[r2SCAN meta-GGA] Pd7Ca3As4 (space group C2/m): resistivity times mean free path along worst axis = 38.8 ×10⁻¹⁶ Ω m²
[r2SCAN meta-GGA] Y2Ta3Si4 (space group P21/c): formation energy = -0.81 eV/atom
[r2SCAN meta-GGA] Ni2AgGa (space group P4/mmm): states at the Fermi level per eV per atom of its element (Ni 3d) = 0.32, states at the Fermi level per eV per atom of its element (Ag 4d) = 0.034, states at the Fermi level per eV per atom of its element (Ga 4s) = 0.085, states at the Fermi level per eV per atom of its element (Ga 4p) = 0.14
[r2SCAN meta-GGA] Cu5SrSi2 (space group Immm): formation energy = -0.17 eV/atom
[r2SCAN meta-GGA] Zn3ScY2 (space group P-3m1) (remark: metallic, and in good metals electrons carry most of the heat): bulk over shear modulus = 1.72, longitudinal sound speed = 4.78 km/s, transverse sound speed = 2.74 km/s, mean sound speed = 3.04 km/s, Debye temperature = 327 K, minimum lattice thermal conductivity = 0.74 W/(m K)
[r2SCAN+U] CoMgBiO5 (space group P2_1/c): largest spin moment within a sphere = 2.88 μB, mean spin splitting in the top 1 eV of filled states = 0.020 eV, mean spin splitting in the bottom 1 eV of empty states = 0.026 eV, best other order less best altermagnet = 0.4 meV per magnetic atom
[r2SCAN meta-GGA] Rh3FeSb8 (space group P2/m): states at the Fermi level per eV per atom of its element (Fe 3d) = 0.40, states at the Fermi level per eV per atom of its element (Rh 4d) = 0.21, states at the Fermi level per eV per atom of its element (Sb 5s) = 0.017, states at the Fermi level per eV per atom of its element (Sb 5p) = 0.19
[r2SCAN meta-GGA] InAu2La (space group P6_3/mmc) (remark: metallic, and in good metals electrons carry most of the heat): bulk over shear modulus = 3.12, longitudinal sound speed = 3.31 km/s, transverse sound speed = 1.57 km/s, mean sound speed = 1.76 km/s, Debye temperature = 183 K, minimum lattice thermal conductivity = 0.43 W/(m K)
[r2SCAN+U+rVV10] PbMoCl6 (space group C2/c): field gradient Vzz (Pb) = 11.3 ×10²¹ V/m², field gradient's asymmetry (Pb) = 0.33, field gradient Vzz (Mo) = -11.9 ×10²¹ V/m², field gradient's asymmetry (Mo) = 0.26, quadrupole coupling size (Mo) = 6.31 MHz, highest NQR line (Mo) = 1.87 MHz
[r2SCAN+U] Ba10Y5Cu15O32 (space group P-1): magnetic moment = 0.00 μB/atom
[r2SCAN meta-GGA] AlCoSm3S7 (space group P6_3) (remark: 4f levels left out; 4f moments left out): gap slope with pressure = -48.3 meV/GPa, computed gap slope with log volume = 3.16 eV, computed least direct gap slope with log volume = 3.17 eV, log moment slope with log volume = -0.01, hydrostatic bulk modulus = 65.5 GPa
[r2SCAN shifted to the HSE06 gap] Rb2CuCr4O14·2H2O (space group P-1): refractive index at long wavelengths = 1.86, electronic permittivity = 3.45, refractive index at 589 nm = 1.90, birefringence at long wavelengths = 0.127, birefringence at 589 nm = 0.143, Abbe number = 25